Simulation summary

With r²SCAN+SOC, we obtain for intermetallic Mg4LiAg2 [R-3m] (constrained to the Mg4PdAg2 lattice) a N(E) within ~0.2 eV of EF of 0.336 states/eV per atom.
With optB88-vdW, we obtain for GeSi6Sn [R3] a N(E) within ~0.2 eV of EF of 0.159 states/eV per atom.
With r2SCAN meta-GGA, we obtain for SnGe (tin germanide) [P3m1] (at a pressure of 3 GPa) a N(E) within ~0.2 eV of EF of 0.117 states/eV per atom.
With rVV10, we obtain for Pd3TeS2Se3 [P3m1] a N(E) within ~0.2 eV of EF of 0.489 states/eV per atom, a VRH shear modulus G of 23.24 GPa, a Hill-averaged Young's modulus of 61.98 GPa, a stiffness matrix element C11 of 125.4 GPa, a stiffness matrix element C12 of 52.65 GPa and a stiffness matrix element C13 of 43.10 GPa.